Simulation summary

Zr₂CrAg (space group I4/mmm); DFT-r2SCAN; ΔE_f: 0.12 eV per atom
TlAuSe2 (space group P4/mbm); DFT-r2SCAN; ΔE_f: -0.27 eV per atom
Sc3MgSi (space group Cmce); DFT-r2SCAN; ΔE_f: -0.34 eV per atom
monoclinic Gd2O3 (space group C2/m); DFT-r2SCAN; ΔE_f: -3.70 eV per atom [lab value: formation enthalpy = -433.9 kcal/mol (B form, 298 K)]
WFe (space group P6₃/mmc); DFT-r2SCAN; ΔE_f: 0.23 eV per atom
GdZn₃O₄ (space group P1̄); DFT-r2SCAN; ΔE_f: -2.12 eV per atom
BaZrWN4 (space group Pna21); DFT-r2SCAN; ΔE_f: -1.21 eV per atom
LiBe₄In₄Al₅Si₆N₂₀ (space group Pc); DFT-r2SCAN; ΔE_f: -1.13 eV per atom
Sr₂Lu₂O₅ (space group R3̄m), no spin; DFT-r2SCAN; ΔE_f: -3.42 eV per atom
AlCrGeSe5 (space group P-1); r2SCAN+rVV10; ΔE_f: -0.69 eV per atom
Y₂BiNiO₆ (space group P1); r2SCAN+U+rVV10; ΔE_f: -2.56 eV per atom
PdTiS₂ (space group P3m1); r2SCAN+rVV10; ΔE_f: -1.02 eV per atom